When tellurium-site iodine (I_Te) in As1 Sn2 Te1 in R-3m (1 in 7) is calculated with PBEsol, the ΔE_sub is -0.31 eV. We ran r2SCAN+rVV10 on Pd substituting for Cu (site 3 of 3) in Y4CoCu3 in Pmm2 (1 in 12) (remark: doubtful: it includes the strain energy of another functional's geometry) and found that its ΔE_sub is -1.38 eV. We ran PET-OMAD-S (machine-learned potential) on lanthanum-site barium (Ba_La) (12-fold site) in La2 Sn5 in P2/m (1 in 8) and found that its ΔE_sub is 0.69 eV. When germanium-site antimony (Sb_Ge) in Ge3 Hf5 in P6_3/mcm (1 in 12) is calculated with r2SCAN+SOC (remark: doubtful: it includes the strain energy of another functional's geometry), the ΔE_sub is 0.74 eV. We ran PET-OMat-S (machine-learned potential) on vanadium-site niobium (Nb_V) (8-fold site) in Mn4 Si1 V3 in R-3m (1 in 12) and found that its ΔE_sub is 0.84 eV. When nitrogen-site carbon (C_N) in Ca2 Li1 N1 Se1 in P4/mmm (1 in 8) is calculated with PBEsol+D3(BJ) (remark: doubtful: it includes the strain energy of another functional's geometry), the ΔE_sub is 4.76 eV. We ran HSE06 on tungsten-site molybdenum (Mo_W) in C1 N2 V1 W2 in P-6m2 (1 in 8) and found that its ΔE_sub is -0.18 eV. When selenium-site bromine (Br_Se) in Hg3 S2 Se2 Zn1 in Pmm2 (1 in 8) is calculated with HSE06 (remark: doubtful: it includes the strain energy of another functional's geometry), the ΔE_sub is 0.41 eV.